DFT results

Compound, System, Method, sum of the sphere-projected local magnetic moments on the TiO₂ at 8.63 fs [μB], sum of the sphere-projected local magnetic moments on the TiO₂ at 17.86 fs [μB], sum of the sphere-projected local magnetic moments on the TiO₂ at 27.6 fs [μB], sum of the sphere-projected local magnetic moments on the TiO₂ at 40.03 fs [μB], sum of the sphere-projected local magnetic moments on the TiO₂ at 53.67 fs [μB], sum of the sphere-projected local magnetic moments on the TiO₂ at 69.93 fs [μB]
clean TiN(100) after substituting O for N at 2.8 nm⁻², "recoil ejection of TiO2 from the surface, one trajectory at a recoil energy of 16.18 eV, collective outward-normal kick to TiO₂ including bridging ligands, 3 Ti-N and 8 O-Ti surface bonds, Ti 0.22 Å below the highest atom, 0.71 nm² cell, 0 K", r2SCAN molecular dynamics, 0.70, 0.91, 0.91, 0.66, 0.46, 1.00